Simulation summary

Ce2SiS5 in P21/c was studied in DFT (r2SCAN), where its VB1–VB2 splitting in the spin channel of the VBM equals 0.00 eV and its energy offset to the valence-band maximum of the other spin channel equals 0.03 eV. Rb3ScSi2O7 in P63/mmc was studied in DFT (r2SCAN), where its average net Bader charge per Rb atom equals 0.84 e, its average net Bader charge per Sc atom equals 2.19 e, its average net Bader charge per Si atom equals 3.30 e and its average net Bader charge per O atom equals -1.62 e. TlZn2PuCl8 in #148 was studied in r²SCAN+U, where its energy above the convex hull equals 50 meV atom⁻¹ and its crystal density equals 4.32 g/cm3. Ti4RhAu in #123 was studied in DFT (r2SCAN), where its atomic volume equals 16.1 Å3/atom. Within r²SCAN+rVV10, AgBr4Cl in #2 is found to have a hole effective mass along a of 0.74 mₑ, a hole mass along an axis tilted 17° from [011] of 17 mₑ and a hole mass along an axis tilted 15° from [01−1] of 25 mₑ. YSc2Cu4Ge4 in Immm was studied in DFT (r2SCAN), where its shear elastic modulus equals 74.9 GPa, its elastic modulus (E) equals 185 GPa, its Poisson's coefficient ν equals 0.23, its crystal density equals 6.70 g/cm3, its B equals 115 GPa and its universal elastic anisotropy index equals 0.09. Within DFT (r2SCAN), PdAs4 in #14 is found to have an avg. Bader vol. (Pd) of 18.3 Å³ and an avg. Bader vol. (As) of 20.9 Å³. Ag(AsF6)F in #62 was studied in r²SCAN shifted to the HSE06 gap, where its refractive index extrapolated to infinite wavelength equals 1.64, its optical permittivity ε_opt equals 2.69, its optical constant n at 589 nm equals 1.78, its optical anisotropy Δn in the long-wavelength limit equals 0.485, its Δn at 589 nm equals 0.760 and its threshold energy for direct absorption of 1 per micrometer equals 3.00 eV. Na2VPN4 in I-4 was studied in DFT (r2SCAN), where its energy spacing of the two uppermost valence bands equals 0.00 eV. FrYbCdTe3 in #63 was studied in r²SCAN+rVV10, where its Fermi-level density of states equals 0.67 per eV per atom. Within DFT (r2SCAN), NpFeRh2 in P4/mmm is found to have an abs. cross section per particle volume (small sphere in water, 400–700 nm) of 12 μm²/μm³ and an abs. cross section per particle volume (small sphere in water, 700–1350 nm) of 5.5 μm²/μm³. Ga2SnSe4 in #66 was studied in r²SCAN+rVV10, where its energy above the convex hull equals 38 meV atom⁻¹, its cohesive energy per atom equals 3.51 eV per atom, its crystal density equals 5.37 g/cm3 and its heat of formation with spin-orbit effects included equals -0.595 eV per atom.